Calculations on the gas-phase protolysis NiCp2 + CH3SH → Ni(CH3S)Cp + CpH with PBE0-D3(BJ)//ωB97X-D3(BJ) (remark: the same calculation in ωB97M-V missed its lab check on activation energies; the saddle lies below the separated products) yield an activation enthalpy ΔH‡ at 298 K for the triplet pathway from isolated reactants of 48.8 kJ mol⁻¹. Calculations on the homogeneous gas reaction in which WHBr₄ and SiH₄ swap ligands to yield WH₂Br₃ and SiH₃Br with PBE0-D3(BJ)//ωB97X-D3(BJ) (ωB97X-V for some structures) (remark: not checked against measurements; strong spin-orbit coupling is left out) yield an activation enthalpy ΔH‡ at 298 K for the doublet pathway from isolated reactants of 37.0 kJ mol⁻¹. With ωB97M-V//ωB97X-D3(BJ), we obtain for the gas-phase protolysis W(OH)3Cl3 + H2O → W(OH)4Cl2 + HCl (remark: this method missed its lab check on activation energies; a lower saddle may exist) an activation enthalpy at 298 K relative to the separated reactants on the singlet surface of 48.6 kJ mol⁻¹. Calculations on the homogeneous gas reaction in which SnH₃Cl and SiH₄ swap ligands to yield SnH₄ and SiH₃Cl with r²SCAN-D4//ωB97X-D3(BJ) (remark: not checked against measurements) yield an activation enthalpy at 298 K relative to the separated reactants on the singlet surface of 143.2 kJ mol⁻¹. Calculations on the gas-phase protolysis of cyclopentadienylindium(I) with CH₃OH to In(CH₃O) + CpH with ωB97M-V//ωB97X-D3(BJ) (remark: this method missed its lab check on activation energies; the saddle lies below the separated products) yield an activation enthalpy at 298 K relative to the separated reactants on the singlet surface of 62.0 kJ mol⁻¹. Calculations on the gas-phase oxidative addition Ir[MeNC(Me)NMe](CO)₂ + Si₂H₆ → Ir[MeNC(Me)NMe](SiH₃)₂(CO)₂ (Me-amd: N,N'-dimethylacetamidinate) with r²SCAN-D4//ωB97X-D3(BJ) (remark: the same calculation in ωB97M-V missed its lab check on activation energies) yield an activation enthalpy at 298 K relative to the separated reactants on the singlet surface of 34.3 kJ mol⁻¹. Calculations on the gas-phase ligand exchange Al(CH3)2Cl + Si(CH3)3(N(CH3)2) → Al(N(CH3)2)(CH3)2 + SiCl(CH3)3 with r²SCAN-D4//ωB97X-D3(BJ) (remark: not checked against measurements) yield an activation enthalpy at 298 K relative to the separated reactants on the singlet surface of 27.7 kJ mol⁻¹. With ωB97M-V//ωB97X-D3(BJ), we obtain for the gas-phase proton-transfer reaction Ti(CH₃O)₃Cl + CH₃OH → Ti(CH₃O)₄ + HCl (remark: this method missed its lab check on activation energies; the saddle lies below the separated products) an activation enthalpy at 298 K relative to the separated reactants on the singlet surface of 7.5 kJ mol⁻¹. Calculations on the abstraction RhCl(CO)₂(g) + GeH₃(g) → Rh(CO)₂(g) + GeH₃Cl(g) with PBE0-D3(BJ)//ωB97X-D3(BJ) (remark: the same calculation in ωB97M-V missed its lab check on activation energies; the saddle lies below the separated products) yield an activation enthalpy ΔH‡ at 298 K for the doublet pathway from isolated reactants of -89.0 kJ mol⁻¹. With PBE0-D3(BJ)//ωB97X-D3(BJ) (ωB97X-V for some structures), we obtain for the gas-phase oxidative addition Ru(cymene) + H2S → RuH(cymene)(SH) (cymene: p-cymene) (remark: the same calculation in ωB97M-V missed its lab check on activation energies; spin-contaminated) an activation enthalpy at 298 K relative to the separated reactants on the singlet surface of -64.4 kJ mol⁻¹. Calculations on the gas-phase proton-transfer reaction SnCl₂ + CH₃SH → Sn(CH₃S)Cl + HCl with PW6B95-D3(BJ)//ωB97X-D3(BJ) (remark: the same calculation in ωB97M-V missed its lab check on activation energies; the saddle lies below the separated products) yield an activation enthalpy at 298 K relative to the separated reactants on the singlet surface of 8.6 kJ mol⁻¹. With r²SCAN-D4//ωB97X-D3(BJ), we obtain for the abstraction SiH(CH₃)₃(g) + CH₃(g) → SiH(CH₂)(CH₃)₂(g) + CH₄(g) (remark: the same calculation in ωB97M-V missed its lab check on activation energies) an activation enthalpy ΔH‡ at 298 K for the doublet pathway from isolated reactants of 36.9 kJ mol⁻¹. With r²SCAN-D4//ωB97X-D3(BJ), we obtain for the gas-phase proton-transfer reaction SiBr₂(OCH₃)₂ + CH₃OH → SiBr(OCH₃)₃ + HBr (remark: the same calculation in ωB97M-V missed its lab check on activation energies) an activation enthalpy at 298 K relative to the separated reactants on the singlet surface of 37.9 kJ mol⁻¹. With PW6B95-D3(BJ)//ωB97X-D3(BJ), we obtain for the gas-phase abstraction Ir(cod)Cp + H → Ir(cyclo[CH2CH2CHCHCH2CHCHCH])Cp + H2 (cod: 1,5-cyclooctadiene) (remark: the same calculation in ωB97M-V missed its lab check on activation energies) an activation enthalpy ΔH‡ at 298 K for the doublet pathway from isolated reactants of 4.6 kJ mol⁻¹. Calculations on the abstraction NbF₅(g) + GeH₃(g) → NbF₄(g) + GeH₃F(g) with ωB97M-V//ωB97X-D3(BJ) (remark: this method missed its lab check on activation energies) yield an activation enthalpy ΔH‡ at 298 K for the doublet pathway from isolated reactants of 13.0 kJ mol⁻¹. With ωB97M-V//ωB97X-D3(BJ), we obtain for the gas-phase reaction Si(CH₃)₂(N(CH₃)₂)(OCH₃) + CH₃OH → Si(CH₃)(N(CH₃)₂)(OCH₃)₂ + CH₄ (remark: this method missed its lab check on activation energies) an activation enthalpy at 298 K relative to the separated reactants on the singlet surface of 161.4 kJ mol⁻¹. With r²SCAN-D4//ωB97X-D3(BJ), we obtain for the protolysis reaction Co(CH₂CHCH₂)(CO)₃(g) + CH₃CH(CH₃)OH(g) → Co(CH₃CH(CH₃)O)(CO)₃(g) + CH₃CHCH₂(g) (remark: the same calculation in ωB97M-V missed its lab check on activation energies) an activation enthalpy at 298 K relative to the separated reactants on the singlet surface of 84.2 kJ mol⁻¹. Calculations on the gas-phase proton-transfer reaction GaF₂I + HI → GaFI₂ + HF with ωB97M-V//ωB97X-D3(BJ) (remark: this method missed its lab check on activation energies) yield an activation enthalpy at 298 K relative to the separated reactants on the singlet surface of -15.1 kJ mol⁻¹. With ωB97M-V//ωB97X-D3(BJ), we obtain for the gas-phase ligand exchange In(CH3)3 + BBr3 → In(CH3)2Br + BBr2CH3 (remark: not checked against measurements) an activation enthalpy at 298 K relative to the separated reactants on the singlet surface of 12.6 kJ mol⁻¹. With PBE0-D3(BJ)//ωB97X-D3(BJ), we obtain for the gas-phase proton-transfer reaction Ti(NH₂)₂Br₂ + NH₃ → Ti(NH₂)₃Br + HBr (remark: the same calculation in ωB97M-V missed its lab check on activation energies; the saddle lies below the separated products) an activation enthalpy at 298 K relative to the separated reactants on the singlet surface of 42.2 kJ mol⁻¹. With PBE0-D3(BJ)//ωB97X-D3(BJ), we obtain for the gas-phase proton-transfer reaction Nb(NH₂)₂Cl₃ + NH₃ → Nb(NH₂)₃Cl₂ + HCl (remark: the same calculation in ωB97M-V missed its lab check on activation energies; the saddle lies below the separated products) an activation enthalpy at 298 K relative to the separated reactants on the singlet surface of 19.9 kJ mol⁻¹. Calculations on the gas-phase protolysis TaH2Cp2Cl + HCl → TaHCp2Cl2 + H2 with PBE0-D3(BJ)//ωB97X-D3(BJ) (remark: the same calculation in ωB97M-V missed its lab check on activation energies) yield an activation enthalpy at 298 K relative to the separated reactants on the singlet surface of 53.5 kJ mol⁻¹. With ωB97M-V//ωB97X-D3(BJ), we obtain for Cu(Me-amd) + H → Cu(CH₃NC(CH₂)NCH₃) + H₂ in the gas phase (Me-amd: N,N'-dimethylacetamidinate) (remark: this method missed its lab check on activation energies) an activation enthalpy ΔH‡ at 298 K for the doublet pathway from isolated reactants of 31.2 kJ mol⁻¹. Calculations on the gas-phase oxygen transfer Pt(acac)2 + N2O → PtO(acac)2 + N2 (acac: acetylacetonate) with PBE0-D3(BJ)//ωB97X-D3(BJ) (remark: the same calculation in ωB97M-V missed its lab check on activation energies; a far lower saddle may exist) yield an activation enthalpy at 298 K relative to the separated reactants on the singlet surface of 205.2 kJ mol⁻¹.